a free-standing (111) film of 6 cation layers cut from monoclinic (P21/c) HfO2, bare, doped with 2 Y for Hf and 1 O vacancy per 49 Å² cell, dopants in the second cation layer | r2SCAN+rVV10 (remark: not checked against measurements) | average effective coordination number of Y 6.5 | mean Y–ligand bond length 2.285 Å | average q_Bader(Y) 2.25 e | Y–Y nearest-neighbour separation 3.51 Å | shortest Y–V_O distance 3.51 Å | avg. bond-vector change (far from dopants) 0.03 Å